Simulation summary

formula  symmetry  system  functional  theoretical E_gap [eV]
La3 Mg1 O1  Pm-3m  P = 2 GPa  vdW-DF2  0.00
Fe3Pt  P2/m  -  GGA-PBEsol  0.00
CrRh2Sn  Fm-3m  -  HSE06  0.00
Cu1 F6 Rb1 Sc1  P312  -  r²SCAN  0.00
Cl6 K1 Na1 Sr2  R3  -2.4% biaxial strain parallel to (10-10), zero out-of-plane strain  GGA-PBEsol  5.36
N2 Nb1 Sc1  P3m1  -  N12-SX  0.00
Ge1 S1 Se1 Sn1  P2₁/m  (001) in-plane biaxial strain of +2%  B3LYP  2.14
chalcopyrite-type CuPN₂  -  +1.6% biaxial strain parallel to (100), zero out-of-plane strain  GGA-PBEsol  1.77
Fe4 Ni1 Pd3  I4/mmm  (001) in-plane biaxial strain of +0.8%  GGA-PBEsol  0.00
Se6 Te4 W5  P-3m1  constrained to the Pt₅Se₆Te₄ lattice  r²SCAN+rVV10  0.00
Ca1 Se2  C2/c  -  GW (G0W0@PBE)  1.48
In4Bi  P-3m1  +2.4% shear strain between [0001] and [11-20]  PBEsol+D3(BJ)  0.00